First-principles data

We ran HSE06 on CdSr<sub>2</sub>I<sub>6</sub> (C2/m, no. 12) (same cell size and shape as Sr<sub>2</sub>MgI<sub>6</sub>) and found that its calculated smallest direct gap is 3.323 eV.
We ran PET-OMat-S (machine-learned potential) on ordered Sr<sub>0.5</sub>Ba<sub>0.5</sub>CuAs (P-3m1, no. 164) and found that its G<sub>H</sub> is 37.24 GPa, its polycrystalline Young's modulus (Hill) is 90.80 GPa, its second-order elastic constant C<sub>11</sub> is 121.8 GPa, its second-order elastic constant C<sub>12</sub> is 32.27 GPa, its second-order elastic constant C<sub>13</sub> is 26.13 GPa and its second-order elastic constant C<sub>33</sub> is 82.27 GPa.
When Fe<sub>2</sub>La (Fd-3m, no. 227) is calculated with HSEsol, the magnetization M is 1.57 μ_B/atom.
We ran HSE03 on Sn3Si6C (Imm2) and found that its cell volume per atom is 21.7 Å^3/atom.